DFT results

Crystal; Space group; Case; Theory; Remark; Result; experiment
B2 nickel monoaluminide; -; substitutional indium impurity at the nickel site, substituted fraction x = 1/16; HISS; -; DOS within ~0.4 eV of EF 0.252 states/eV per atom; -
Bi1 In1 Sb2 Te6; P1; -; M11; -; "calculated width of the largest electronic gap close to EF 3.749 eV; calculated occupied-unoccupied gap 3.749 eV"; -
Ba2ZrTiN4; P4mm; neutral Zr-on-Ba antisite (14-fold site), 32-atom cell; HSE06; doubtful; "cell spin magnetic moment 0.250 Bohr magnetons; maximum site-projected spin moment 0.054 Bohr magnetons"; -
LaRhAl11; P-1; neutral Al vacancy (next to 12 Al, 1 La and 1 Rh), 26-atom cell, from the pure elements; r2SCAN+rVV10; doubtful: it includes the strain energy of another functional's geometry; formation enthalpy 0.9 eV; -
AuCu3-type UIr3; -; -; PBEsol; -; calculated energy band gap 0.0 eV; band gap = 0 eV (AuCu3 type, a metal, no gap)
CaAg2SnS4; I-42m; (100) surface, 15.3 Å film; vdW-DF2; -; calculated energy band gap 1.2 eV; -
Ba6 Pt1 S5; C2/m; (010) slab, 6.7 Å thick film; rev-vdW-DF2; -; ionization potential (IP) 3.5 eV; -
Ag1 Al15 Co3 Ni2; Cm; -; SOGGA11; -; magnetic moment 0.1 μ_B/atom; -
Sb2 Sn1 Ti6; P-62m; -; PBEsol; -; "DOS within ~0.2 eV of EF 0.723 states/eV per atom; Hill shear modulus 39.10 GPa; isotropic Young's modulus in the Voigt–Reuss–Hill (VRH) scheme 106.0 GPa; C11 179.5 GPa; C12 117.9 GPa; C13 93.93 GPa"; -
S5 Sn3 Te3 Zr1; P3m1; substitutional arsenic impurity at the sulfur site (site 1 of 5), substituted fraction x = 1/15; r2SCAN+SOC; doubtful: it includes the strain energy of another functional's geometry; energy of substitution 0.9 eV; -
C1 Nb1 Sn1 V1; P-3m1; neutral carbon vacancy defect (next to 6 V), 32 atoms per supercell, pure elements as reference; HSE06; doubtful: it includes the strain energy of another functional's geometry; formation enthalpy 1.8 eV; -
As7 Ga8 Sb1; Pm; substitutional iron impurity at the gallium site (site 3 of 8), substituted fraction x = 1/16; DD-r2SCANH; doubtful; "calculated width of the largest electronic gap close to EF 0.363 eV; calculated occupied-unoccupied gap 0.000 eV"; -